DFT results

We ran r2SCAN+rVV10 on LiZnAsO4 in #82 (using the LiZnPO4 cell parameters) and found that its theoretical bandgap is 3.98 eV.

We ran DFT-r2SCAN on RbKCdS2 in #119 and found that its theoretical bandgap is 1.46 eV.

When Hg3ZnS2Se2 in Cmm2 is calculated with B1WC, the theoretical bandgap is 0.61 eV.

When In5AlP4As2 in P3m1 is calculated with DFT-HSE06, the theoretical bandgap is 1.10 eV.